First-principles data

PtTaNbS4Se2 (Cm) by r²SCAN+D3(BJ) => density 6.904 g/cm³, mean distance to the nearest neighbour 2.423 Å, lattice constant a 12.18 Å, lattice constant b 3.306 Å, lattice constant c 9.950 Å, β of the conventional cell 114.9 °
Os2AlInO8 (P-1) by r2SCAN => density 8.277 g/cm³, mean distance to the nearest neighbour 1.934 Å, lattice constant a 4.616 Å, lattice constant b 5.510 Å, lattice constant c 5.515 Å, mean distance from Al to its 6 nearest neighbours 1.925 Å
Ta4OsRu3 (C2) by r2SCAN => density 15.80 g/cm³, mean distance to the nearest neighbour 2.689 Å, lattice constant a 5.409 Å, lattice constant b 9.244 Å, lattice constant c 5.412 Å, β of the conventional cell 109.0 °
Nb12Ta3Mo (Amm2) by r2SCAN => density 10.21 g/cm³, mean distance to the nearest neighbour 2.828 Å, lattice constant a 6.581 Å, lattice constant b 6.590 Å, lattice constant c 13.15 Å, mean distance from Mo to its 8 nearest neighbours 2.812 Å
SnSi3As4S4 (P1) by HSE06+D3 => density 3.466 g/cm³, mean distance to the nearest neighbour 2.256 Å, lattice constant a 6.422 Å, lattice constant b 7.166 Å, lattice constant c 7.533 Å, mean distance from Si to its 4 nearest neighbours 2.275 Å
Cu3Ni3Sn2 (Pm) by r2SCAN => density 9.504 g/cm³, mean distance to the nearest neighbour 2.585 Å, lattice constant a 4.682 Å, lattice constant b 4.280 Å, lattice constant c 5.267 Å, β of the conventional cell 90.47 °
Ni7Li4Cu (Pm) by r2SCAN => density 6.256 g/cm³, mean distance to the nearest neighbour 2.411 Å, lattice constant a 7.265 Å, lattice constant b 2.451 Å, lattice constant c 7.486 Å, β of the conventional cell 90.92 °
Ta2O5 (C2/m) by HSE06 => density 5.809 g/cm³, lattice constant b 6.675 Å, β of the conventional cell 131.7 °, mean distance from Ta to its 5 nearest neighbours 1.924 Å [expt.: Ta2O5 (phase not stated): density 8.02 g/cm³]
Ti5Pd6Al (Immm) by r2SCAN => density 8.221 g/cm³, mean distance to the nearest neighbour 2.651 Å, lattice constant a 4.148 Å, lattice constant b 7.218 Å, lattice constant c 12.21 Å, mean distance from Pd to its 13 nearest neighbours 2.836 Å
Ba2AgPd3Zn4 (C222) by r2SCAN => density 7.433 g/cm³, mean distance to the nearest neighbour 2.733 Å, lattice constant a 6.449 Å, lattice constant b 10.15 Å, lattice constant c 6.578 Å, mean distance from Ag to its 4 nearest neighbours 2.637 Å
LaIn2ScO6 (P1) by HSE06 => density 6.054 g/cm³, mean distance to the nearest neighbour 2.138 Å, lattice constant a 6.467 Å, lattice constant b 6.567 Å, lattice constant c 6.587 Å, mean distance from In to its 6 nearest neighbours 2.226 Å
PdNb2Te5Se (Cm) by r²SCAN+rVV10 => density 6.991 g/cm³, mean distance to the nearest neighbour 2.670 Å, lattice constant a 13.73 Å, lattice constant b 3.539 Å, lattice constant c 11.18 Å, β of the conventional cell 118.1 °
Ta6Ir5Ru3Al2 (I4mm) by r2SCAN => density 16.33 g/cm³, mean distance to the nearest neighbour 2.691 Å, lattice constant a 4.177 Å, lattice constant c 28.02 Å, mean distance from Ru to its 13 nearest neighbours 2.820 Å, mean distance from Ir to its 13 nearest neighbours 2.859 Å
Ag4Hg2Sn2Se3S5 (P1) by r2SCAN => density 5.865 g/cm³, mean distance to the nearest neighbour 2.493 Å, lattice constant a 6.899 Å, lattice constant b 7.303 Å, lattice constant c 8.245 Å, mean distance from Se to its 4 nearest neighbours 2.645 Å
ScInCS (P2/m) by r2SCAN => density 5.252 g/cm³, mean distance to the nearest neighbour 2.416 Å, mean distance from Sc to its 6 nearest neighbours 2.539 Å, mean distance from In to its 6 nearest neighbours 2.541 Å
Ca4FeMnNiC5 (Cm) by PBEsol => density 3.496 g/cm³, mean distance to the nearest neighbour 1.893 Å, lattice constant a 11.12 Å, lattice constant b 3.633 Å, lattice constant c 9.926 Å, β of the conventional cell 112.5 °